formula & case & theory & remark & result \\
\hline
dissociative electron ionisation of an isolated BOI molecule giving neutral BI, O⁺ and 2 outgoing electrons & - & PBE0-D3(BJ)//ωB97X-D3(BJ) & not checked against measurements & 0 K thermochemical limit for the reaction 22.33 eV \\
dissociation of CNH2* into NH2* and C* on Ni-terminated δ-Ni2Si(100) (lattice parameters b < a < c) & - & optB88-vdW//rev-vdW-DF2 & the same calculation in rev-vdW-DF2 missed its lab check; the surface itself rearranges & forward activation barrier from the adsorbed reactant 1.17 eV \\
bare (111) surface of Cu2O & ordered monolayer of the carboxylic acid C7H5F9O2 (R-COOH → RCOO* + H*, R = 1H,1H,2H,2H-perfluorohexyl, H* on a surface anion), 1.61 molecules/nm², 1 per cell & optB88-vdW on rev-vdW-DF2 geometries & not checked against measurements; a non-stoichiometric surface may be more stable; includes a rearrangement of the surface & energy change per molecule on reaction of the gas with the uncoated surface (negative if energy is released) -2.45 eV \\
InGaZnO4 (amorphous) & In atom (bonded to 6 O at 2.10 to 2.40 Å), pristine, quenched model 5 & HSE06 on r2SCAN geometries & such values missed their lab check, which had only other elements; a learned potential made the glass & ¹¹⁵In nuclear quadrupole coupling constant (C_Q) -245 MHz \\
Si(100)-(2×1) slab fully H-capped at the dimers, one H per dimer atom & etch step (*Ge)2(*GeH)SiF + HF(g) + H2O(g) → (*Ge)2SiF2 + *GeH2 + H2O(g) (HF breaking the Si-Ge dimer bond, with H2O as the proton's relay; Ge in place of three of the site's Si neighbours), surface unit cell of 1.18 nm² & r2SCAN+rVV10 & - & length of the newly formed Si-F bond in the product 1.59 Å; length of the newly formed Ge-H bond in the product 1.52 Å \\
amorphous SiO2 with 4.1 OH per nm² & reaction O-H* + RuO4 → O-RuO3(OH)* at a full inhibitor layer of 2,2,6,6-tetramethyl-3,5-heptanedione (enol) (bound by Hthd + OH* → C11H19O2* + H2O; 1.4 per nm²), less one molecule per cell,, 1.45 nm² cell & r2SCAN+rVV10 & not checked against measurements; one patch of a glass that a learned potential made; the slab has a lower form & saddle-point energy relative to the isolated reactants 0.66 eV; barrier height measured from the adsorbed state 1.27 eV; transition-state destabilization by the inhibitor (positive if raised), inhibited minus uninhibited surface at their respective best sites 0.02 eV; final-state energy with products adsorbed, relative to reactants at infinite separation 0.48 eV \\
beta-Si3N4 & Ge_Si, charge -1, spin 1/2, about Cs symmetry, nucleus: Si with 4 N at 1.70 to 1.75 Å, 3.15 Å from the atom with the most spin & HSE06 & this charge is never the stable one & atomic spin population (Voronoi partitioning) 0.008 electrons; s-orbital spin population in the atom's PAW sphere 0.002 electrons; p contribution to the site's PAW-sphere spin magnetisation 0.003 electrons; Nd↑ − Nd↓ in the atom's PAW sphere 0.001 electrons \\
amorphous In-Ga-Zn oxide (In:Ga:Zn = 5:1:3) & O atom (bonded to 2 In and 1 Zn; to 2 In and 2 Zn without the defect; 2.92 Å from the defect) at an O vacancy holding two H (charge 0; as two H on metals; the missing O was bonded to 3 In and 1 Zn; nearest metals In at 1.9 Å, In at 2.5 Å, In at 2.5 Å, Zn at 2.6 Å and In at 3.6 Å) & LAK on r2SCAN geometries & such values missed their lab check; a learned potential made the glass & ¹⁷O quadrupole coupling C_Q (eQV_zz/h) 4.55 MHz \\
the aqueous cleavage of the Si-C bond of Si(OH)3-CH2SiH3 (a cluster model of SiC or SiCO) by acid hydrolysis with H3O⁺ & 2 further explicit waters, etchant at 1 mol/L, dissociative path & ωB97M-V/SMD//B3LYP-D4 & this method missed its lab check; no saddle was found, so a constrained structure stands in for it; probably too high, as the hydronium must stay beside the bond & electronic energy of TS2 (Si-C bond cleavage) relative to the separated reactants 96.1 kJ/mol \\
As in place of one Si atom 0.6 Å below the Si-terminated hexagonal MoSi2(10-11) surface & - & rev-vdW-DF2 & this method missed its lab check on pure metals & reaction energy of As-for-Si substitution by AsH3 gas, with 3/2 H2(g) and solid Si as by-products -1.21 eV; ΔE_seg (this site minus the equivalent site at 4.5 Å depth) -1.26 eV \\
Si-terminated fluorite NiSi2(111) under a thin melt-quenched Ta layer & 26 added atoms per nm², averaged over 2 structures, slab cut so its surface layer lies 0.78 Å above the subsurface (Ni) layer, lateral cell area 151 Å² & r²SCAN & a learned potential made the layer & mean Ni-Ta bond length between added atoms and substrate 2.88 Å; mean Si-Ta bond length between added atoms and substrate 2.70 Å \\
splitting of the silicon model compound SiH(OH)2-SiH3 at the Si-Si bond by the HF2⁻ anion in water & associative pathway, 3 additional explicit waters, etchant concentration 1 mol/L & ωB97M-V/SMD//B3LYP-D4 & this method missed its lab check & ΔE_elec of the product complex vs. separated reactants -172.9 kJ/mol \\
atomic Cl adsorbed on Al/Sc-terminated Al3Sc(111) precovered with 12.1 N per nm² & 1.16 nm² cell & rev-vdW-DF2 & this method missed its lab check on clean surfaces; the surface itself rearranges; the layer rearranges into a lower form than its reference; the layer has a lower arrangement that the search missed; may include a further rebuilding of the surface & energy of adsorption (negative = exothermic) -4.71 eV; E_ads − E_ads(clean surface), positive if weaker -0.69 eV \\
gaseous Si(NMe2)3(OEt) & name: tris(dimethylamino)(ethoxy)silane & r2SCAN-D4//ωB97X-D3(BJ) & not checked against measurements & IP_vert 7.06 eV; adiabatic ionization energy (AIE) 6.73 eV \\
reaction Ti(N(CH3)2)4* → Ti(CH3NCH2)(N(CH3)2)3* + H* on Si-terminated C54-TiSi2(111) precovered with 8.8 Si per nm² & 1.82 nm² surface supercell & harmonic transition-state theory on optB88-vdW//rev-vdW-DF2 & the same calculation in rev-vdW-DF2 missed its lab check on clean surfaces' barriers; the barrier may be far too high, as the path may not begin at the reactant's lowest pose; the search may have missed a lower arrangement of the layer; may be too fast, as any rise to the separated fragments isn't counted & log10 kf(200 °C) in s⁻¹ 2.8; log10 kf(300 °C) in s⁻¹ 4.8; log10 kf(400 °C) in s⁻¹ 6.2; log10 of the reactive sticking coefficient at 300 °C -0.9 \\
formation of neutral [CeF2(OH)(H2O)2] from [CeF2(H2O)6]⁺ in aqueous solution with release of H⁺ and 3 H2O & - & LC-ωPBE-D3(BJ)/SMD//B3LYP-D4 with no outer waters and a literature proton hydration energy & the same calculation in ωB97M-V/SMD missed its lab check; the method's mean absolute error on like measurements is 4.1 log units & acid dissociation constant (pKa) at 25 °C 10.4 \\
CH3N(C)CH on Rh(111) & - & rev-vdW-DF2 & - & smallest bond length between C of the adsorbate and Rh of the surface 1.93 Å; maximum C-N bond length within the adsorbate 1.46 Å; C–H bond length in the adsorbate 1.10 Å \\
wurtzite Al0.67Sc0.33N alloyed with B at 4.17% of the cation sites & zero pressure, one Al30Sc16B2N48 SQS & r2SCAN+rVV10 & this method missed its lab check & ordinary component of the high-frequency dielectric tensor, E ⊥ c 5.05; ε∞ (E ∥ c) 5.30 \\
periclase (MgO) & As_O & r2SCAN with HSE06 band edges & such peaks were too low in GaN; this method missed its lab check on levels & luminescence peak if a centre of charge -1 captures a hole radiatively 2.54 eV \\
intergranular diffusion of Zn along the Σ5 (310)[001] symmetrical tilt boundary in fcc Cu & - & r²SCAN & this method missed its lab check & segregation energy from the energetically most favorable site in bulk copper (negative if exothermic) -0.18 eV \\
the gas-phase reaction iPr-dad → CH3CH(CH3)NCHCHN + CH3CHCH3 & iPr-dad: 1,4-diisopropyl-1,4-diazabutadiene & PBE0-D3(BJ) & not checked against measurements & heat of reaction, ΔH, at 298 K 308.2 kJ/mol; ΔS at 298 K and 1 bar 215 J/(mol K) \\
AlN(10-10) with one OH on each top Al and one H on each top N, with adsorbed HfCl4 & molecularly adsorbed at 1.08 per nm² & r2SCAN+rVV10 & the surface is metastable, as it has a lower form & net Bader charge of the adsorbate -0.12 e; vacuum level shift upon adsorption 1.58 eV \\
gas-phase ion-pair formation e⁻ + GaCpMe2 → GaMe2⁺ + Cp⁻ + e⁻ & - & B2GP-PLYP-D3(BJ)//ωB97X-D3(BJ) & not checked against measurements & 0 K thermochemical limit for the reaction 7.09 eV \\
isolated Ge⁰–Hf⁰ atom pair & lowest electronic state obtained, classical binary collision, repulsive part of the potential only, energy in the centre-of-mass frame & scalar-relativistic LDA & not checked against measurements & momentum-transport cross section for collisions at 100 eV 4.50 Å²; momentum-transport cross section for collisions at 300 eV 2.89 Å²; momentum-transport cross section for collisions at 1000 eV 1.64 Å²; momentum-transport cross section for collisions at 3000 eV 0.926 Å² \\
gas-phase dissociative electron attachment e⁻ + nPrCOOH → CH2C(O)OH + C2H5⁻ & parent molecule: butyric acid & CCSD(T)//ωB97X-D3(BJ) & not checked against measurements & 0 K thermochemical limit for the reaction 3.87 eV \\
surface reaction cyclo[CH2CH2CH2CH2CHCH]* → cyclo[CH2CH2CH2CHCHCH]* + H* over the Al-terminated (100) plane of RuAl & - & optB88-vdW//rev-vdW-DF2 & not checked against measurements & reaction energy at infinite separation of the adsorbed species -0.10 eV \\
disordered RuO2 layer on Ru(0001), with 3.8 OH per nm² (a model of ruthenium's native oxide) & tricarbonyl(trimethylenemethane)ruthenium adsorbed on a full inhibitor layer of butanethiol (bound by BuSH + OH* → C4H9S* + H2O; 3.8 per nm²), 1.57 nm² surface unit cell & rev-vdW-DF2//r2SCAN+rVV10 & not checked against measurements; its electronic state is in doubt; one patch of a glass that a learned potential made & non-dissociative adsorption energy (negative if bound) -0.53 eV \\
the reaction CH3CHNHCH3* → CH3CNHCH3* + H* on Ru(0001) & - & r2SCAN+rVV10//rev-vdW-DF2 & the same calculation in rev-vdW-DF2 missed its lab check & forward activation barrier from the adsorbed reactant 0.31 eV \\
gas-phase silylation Si(CH3)3(N(CH3)2) + Si2H6 → CH3N(CH3)Si(CH3)2SiH3 + SiH3CH3 & - & ωB97X-D3(BJ) & - & S(TS) − S(separated reactants) at 298 K and 1 bar on the singlet spin surface -198.1 J/(mol K); ΔZPVE from the separated reactants to the singlet TS 11.3 kJ/mol \\
elementary step H2O* + * → OH* + H* on tetragonal WSi2(112) with Si termination & - & optB88-vdW//rev-vdW-DF2 & not checked against measurements & reaction energy at infinite separation of the adsorbed species -1.61 eV \\
the reaction BHOC(CH3)(CHC(CH3)(O))* → acac* + BH* on Mo(111) & acac: acetylacetonate & harmonic transition-state theory on r2SCAN+rVV10//rev-vdW-DF2 & the same calculation in rev-vdW-DF2 missed its lab check on barriers; the barrier may be too low, as DFT didn't follow the whole path & log10 kf(200 °C) in s⁻¹ 4.9; log10 kf(300 °C) in s⁻¹ 6.3; log10 kf(400 °C) in s⁻¹ 7.3; log10 kb (s⁻¹ per site, unit coverages) at 300 °C 2.8 \\
gas-phase dissociative electron attachment e⁻ + ZnMe(vinyl) → ZnMe⁻ + C2H3 & - & PBE0-D3(BJ)//ωB97X-D3(BJ) & not checked against measurements & 0 K thermochemical limit for the reaction 2.59 eV \\